{"compound": "dhcp gold", "system": "+1.5% uniaxial strain along [0001]", "method": "RPBE", "remark": "doubtful: the k-mesh, or the interpolation on it, may be too coarse", "near-Fermi-level density of states (DOS, window half-width ≈ 0.2 eV) [states/eV per atom]": 0.295}
{"compound": "Au₃RbS₂", "space_group": "C2/m", "system": "-0.75% uniaxial strain along [010]", "method": "r²SCAN", "lattice parameter along the a axis [angstrom]": 19.94, "lattice parameter b [angstrom]": 4.393, "c-axis length [angstrom]": 8.374, "mass density [g/cm^3]": 7.334, "nearest-neighbor distance averaged over all atoms [angstrom]": 2.484, "min. S–1NN distance [angstrom]": 2.304}
{"compound": "SnSi7", "space_group": "Pmm2", "method": "DFT-LDA", "atomic volume [A^3/atom]": 21.0}
{"compound": "WMoSSe3", "space_group": "Cm", "method": "PET-OMat-S+D3(BJ) (machine-learned potential)", "bulk modulus [GPa]": 55}
{"compound": "Bi₆GaIn₅", "space_group": "P4̄m2", "system": "+1.5% biaxial strain in the (100) plane", "method": "GGA-PBE", "remark": "doubtful", "near-Fermi-level density of states (DOS, window half-width ≈ 0.4 eV) [states/eV per atom]": 0.271}
{"compound": "Al2TeSe", "system": "sheet", "method": "r²SCAN", "average in-plane Young's modulus of the sheet [N/m]": 68.17}
{"compound": "cubic CsPbBr3", "space_group": "Pm-3m", "system": "+4.5% shear strain between [110] and [001]", "method": "GGA-PBEsol", "lowest zone-centre optic mode frequency (negative when imaginary) [cm-1]": -25.57}
{"compound": "NiAs-type SnAu", "system": "-1% uniaxial strain along [11-20]", "method": "r²SCAN", "remark": "without LO-TO splitting", "highest-frequency Γ mode without LO–TO splitting [cm-1]": 155}
{"compound": "TiRuLa₂O₆", "space_group": "Fm3̄m", "system": "at 5 GPa", "method": "DFT-LDA", "lattice parameter along the a axis [angstrom]": 7.704, "mass density [g/cm^3]": 7.595, "nearest-neighbor distance averaged over all atoms [angstrom]": 2.065, "min. Ti–1NN distance [angstrom]": 1.892, "maximum first-shell Ti–neighbour separation r_max [angstrom]": 1.892, "dilatation ΔV/V [%]": -2.068}
{"compound": "Ga₄Se₃S", "space_group": "P3m1", "method": "DFT-LDA", "atomic volume [A^3/atom]": 23.0}
{"compound": "TiHf₂GeO₈", "space_group": "Cm", "system": "+0.5% biaxial strain in the (001) plane", "method": "SevenNet-0 (machine-learned potential)", "atomic volume [A^3/atom]": 13.4}
{"compound": "AlGa₄AsPSb₃", "space_group": "Cm", "system": "+3% uniaxial strain along [001]", "method": "r²SCAN", "E(ε) − E(0) [meV/atom]": 8.495, "stress along the uniaxial loading direction (positive for tension) [GPa]": 3.475}